formula	space group	theory	result
HfUAcO6	P-31c, no. 163	r²SCAN+U shifted to the HSE06 gap	refractive index at 589 nm (across c) 2.03; refractive index at 589 nm (along c) 1.90
strontium copper tungstate	I4/mmm, no. 139	r²SCAN	net moment 0.10 μB/atom
ZnRh2V	P4/mmm, no. 123	r²SCAN	energy of formation -0.45 eV/atom
RbHS3	P2_1, no. 4	r²SCAN+rVV10	energy of formation -0.54 eV/atom
Pt2Ti2Y	I4/mmm, no. 139	r²SCAN	energy of formation -0.97 eV/atom
AlPd2Sc2	Immm, no. 71	r²SCAN	mean Bader charge (Sc) 1.58 e; mean Bader charge (Pd) -2.03 e; mean Bader charge (Al) 0.91 e
Cu6Mg6Ca	Immm, no. 71	r²SCAN	reflectance (450 nm) 61 %; reflectance (550 nm) 80 %; reflectance (633 nm) 85 %; reflectance (650 nm) 86 %
InZnON	Pca2_1, no. 29	HSE	calculated band gap 1.34 eV
LaCo2GeP	I4mm	r²SCAN	bulk modulus 112 GPa
CeTl3Cl7	Cm, no. 8	r²SCAN+rVV10	hole mass (at 12° from [101]) 1.0 m_e; hole mass (along [10−1]) 3.2 m_e; hole mass (along b) 4.5 m_e
KCsF3	P2_1/m, no. 11	r²SCAN	distance to the next valence band of its spin 0.00 eV; distance to the valence top of the other spin 0.03 eV
Tl2CsHCl4	Fmm2, no. 42	r²SCAN shifted to the HSE06 gap with spin–orbit coupling	refractive index at 589 nm (along a) 2.19; refractive index at 589 nm (along b) 1.90; refractive index at 589 nm (along c) 2.02